DFT results

| crystal | symmetry | system | functional | remark | calculated band gap [eV] | experimental value |
|---|---|---|---|---|---|---|
| SbNO2F6 | Cmmm | - | DD-r2SCANH | - | 10.04 | - |
| Ir3MoSi5 | No. 156 | - | DFT (LDA) | - | 0.00 | - |
| BaNiSe2O8 | R-3 | - | hybrid DFT (HSE06) | - | 4.97 | - |
| NbTaLu2N4O2 | No. 6 | - | DFT-PBEsol | - | 2.39 | - |
| CaZrO3 | P4/mbm | - | hybrid DFT (HSE06) | - | 4.89 | - |
| Pt5Mo3 | No. 25 | - | AM05 | - | 0.00 | - |
| HgCd6S7 | No. 160 | - | DFT-PBEsol | - | 0.56 | - |
| PtSn2HfSe8 | No. 10 | - | vdW-DF2 | - | 0.00 | - |
| C2H8N4O3 | No. 14 | at 1 GPa | HSE06+D3(BJ) | - | 6.94 | - |
| C6H10N2O4 | No. 72 | at 2 GPa | HSE06+D3 | - | 2.34 | - |
| indium tantalate (InTaO4) | No. 63 | -2.4% biaxial strain in the (001) plane, other dimensions held | DFT-PBEsol | - | 2.96 | - |
| Zn4NaAs3 | No. 166 | -1.6% uniaxial strain along [11-20] | hybrid DFT (HSE06) | - | 0.66 | - |
| Cu3CrLa2P4 | No. 115 | on the lattice of La2CrIr3P4 | rMGGAC | - | 0.00 | - |
| Lu2MgSiSe6 | No. 148 | - | r2SCANh | - | 1.52 | - |
| Mn2WMgB4 | No. 47 | on the lattice of MgCrMn2B4 | OFR2 | - | 0.00 | - |
| Pt2MoW | No. 123 | - | hybrid DFT (HSE06) | - | 0.00 | - |
| In2Cu2BiSb | P-4m2 | at 2 GPa | DFT (r2SCAN) | - | 0.00 | - |
| Mn4SnSe8 | R-3m | no spin | DFT (r2SCAN) | - | 0.00 | - |
| Ga2MoHf2 | No. 127 | - | mBEEF | - | 0.00 | - |
| beta-quartz silica | - | -1.2% uniaxial strain along [0001] | hybrid DFT (HSE06) | - | 7.51 | unstrained SiO2 (phase not stated): band gap 8.8 eV |
| PtYb | No. 221 | -1.2% biaxial strain in the (111) plane | hybrid DFT (HSE06) | doubtful | 0.27 | - |
| SnCdO2 | No. 74 | - | GW (G₀W₀@HSE06) | - | 1.57 | - |
| In2Al2NP3 | P3m1 | on the lattice of Ga2Al2NP3 | HSE12s | - | 0.23 | - |
| Sn2W | No. 70 | on the lattice of CrSn2 | r2SCAN+rVV10 | - | 0.00 | - |